First-principles data

The reaction O-Si(SiCl3)Cl(OH)* + H2O → O-Si(SiCl3)(OH)2* + HCl (co-reactant's ligand exchange; following O-H* + Si2Cl6 → O-Si(SiCl3)Cl2* + HCl and then O-Si(SiCl3)Cl2* + H2O → O-Si(SiCl3)Cl(OH)* + HCl; the grafted Si is bonded to one O of the surface; SiCl3 = trichlorosilyl) on OH-terminated α-cristobalite SiO<sub>2</sub>(101) with 4.9 OH nm⁻² as single silanols (cell area 1.63 nm²) was studied in r²SCAN+rVV10 (remark: this method missed its lab check on barriers; a higher saddle may lie on the way; a lower path may exist), where its activation barrier (from the adsorbed state) equals 1.13 eV, its transition-state energy (relative to the separated reactants) equals 0.34 eV and its reverse barrier (from the adsorbed products) equals 0.83 eV.
cleavage of Ni(CO)<sub>4</sub>* into Ni(CO)<sub>3</sub>* and CO* on δ-Ni<sub>2</sub>Si(100) terminated by Ni (axis convention b < a < c) was studied in r²SCAN+rVV10//rev-vdW-DF2 (remark: this method puts whole depositions too far uphill), where its reaction energy (each species adsorbed separately) equals -2.14 eV.
a short-circuited metal-insulator-metal stack (metal: Mo(110), insulator: wurtzite Al<sub>0.67</sub>Sc<sub>0.33</sub>N(0001)) (8 cation planes thick, ordered alloy with zigzag chains of the rarer cation, at +1% biaxial strain, bcc Mo strained to fit the film, abrupt single-domain model, at the interface that the polarization points away from) was studied in r²SCAN+rVV10 (remark: not checked against measurements), where its distance from the film's outermost cations to the electrode's first plane equals 2.52 Å, its buckling of the electrode's first plane equals 0.28 Å, its Bader charge of the nearer half of the electrode equals 3.12 e/nm², its mean Bader charge of the film's outermost N equals -2.01 e and its greatest height of the film's N beyond its outermost cations equals 0.85 Å.
the elementary step PF* → F* + P* on the (010) face of NiSi, Ni/Si termination, with axes chosen so that b < a < c was studied in RPBE//rev-vdW-DF2 (remark: not checked against measurements), where its reaction energy (each species adsorbed separately) equals -1.26 eV.
Within HSE06 on r²SCAN+rVV10 geometries, antipolar orthorhombic (Pbca) HfO<sub>2</sub> co-doped with 9.38 cat.% Y and 9.38 cat.% V (zero stress, one Hf<sub>26</sub>Y<sub>3</sub>V<sub>3</sub>O<sub>64</sub> special quasirandom structure (SQS)) (remark: not checked against measurements) is found to have a highest filled level relative to the polar Pca21 phase's (aligned at the anions) of 0.03 eV and a lowest empty level relative to the polar Pca21 phase's (aligned at the anions) of -0.35 eV.
Within r²SCAN, AlN:Ca,Zr (8.33 and 8.33 cat%, respectively), layered hexagonal structure with the layers fixed flat (on a wurtzite-phase (0001) template at +3% epitaxial strain, single quasirandom Al<sub>40</sub>Ca<sub>4</sub>Zr<sub>4</sub>N<sub>48</sub> supercell) (remark: not checked against measurements) is found to have an energy relative to the wurtzite film of 189.7 meV per formula unit.
the gas-phase abstraction Cu(P(CH3)3)Cp + NH2 → Cu(P(CH2)(CH3)2)Cp + NH3 was studied in r²SCAN-D4//ωB97X-D3(BJ) (remark: the same calculation in ωB97M-V missed its lab check on transition metals' reaction enthalpies), where its reaction enthalpy at 298 K equals -34.4 kJ/mol.
An O atom (neighbours Zn at 1.94 Å (which has 4 O), Zn at 1.97 Å (5 O), In at 2.04 Å (6 O)) in amorphous multicomponent oxide with In, Ga and Zn cations in a mole ratio of 2:2:1 (non-defective cell, melt-quench realization 8, spectrum broadened by 1 eV, photon energies calibrated using the experimental ZnO peak) was studied in LAK with a full core hole on r²SCAN geometries (remark: not checked against measurements; a learned potential made the glass), where its peak cross-section of the O K-edge absorption (1st of 5 peaks) equals 0.80 Mb, its peak cross-section of the O K-edge absorption (2nd of 5 peaks) equals 0.72 Mb, its peak cross-section of the O K-edge absorption (3rd of 5 peaks) equals 0.63 Mb, its peak cross-section of the O K-edge absorption (4th of 5 peaks) equals 0.61 Mb and its peak cross-section of the O K-edge absorption (5th of 5 peaks) equals 0.47 Mb.
Within LAK on r²SCAN geometries, an O atom (bonded to 3 Ga; 3.71 Å from the defect) at interstitial H (charge -1; as a hydroxyl; nearest metals Ga at 2.6 Å, Ga at 2.6 Å, In at 2.6 Å, Ga at 2.6 Å and In at 2.7 Å) in amorphous multicomponent oxide with In, Ga and Zn cations in a mole ratio of 3:2:1 (remark: such values missed their lab check; a learned potential made the glass; it may ionize in a larger cell; metals trap two of the electrons, and in HSE06 such forms are almost never as stable as charge +1) is found to have a quadrupole coupling C_Q of ¹⁷O of 5.96 MHz.
Within r²SCAN, an extra K atom in amorphous Ga2O3 (charge +1, mean over cells) (remark: a learned potential made the glass) is found to have a strain energy of the glass (at the transition state of migration) of 2.62 eV.
the surface step Ir(CH<sub>2</sub>CHCH<sub>2</sub>)(CO)<sub>3</sub>* + O* → Ir(CH<sub>2</sub>CHCH)(CO)<sub>3</sub>* + OH* on an Ir(211) slab carrying 7.7 preadsorbed O atoms per nm² (supercell area of 1.82 nm²) was studied in RPBE//rev-vdW-DF2 (remark: only an estimate, as no saddle converged; the clean surface's cell may differ in width), where its energy of the transition state less that on the clean surface, both relative to the gas equals 2.79 eV.
the gas-phase protolysis RuCp2 + CH3C(O)OH → Ru(CH3C(O)O)Cp + CpH was studied in ωB97M-V//ωB97X-D3(BJ) (remark: this method missed its lab check on activation energies), where its activation enthalpy at 298 K (from separated reactants, singlet path) equals 201.8 kJ/mol.